Compound  Space group  Case  Functional  Calculated Eg [eV]
Hg3 S1 Se1 Te1  P3m1  using the Cd3SSeTe cell parameters  B1WC  0.00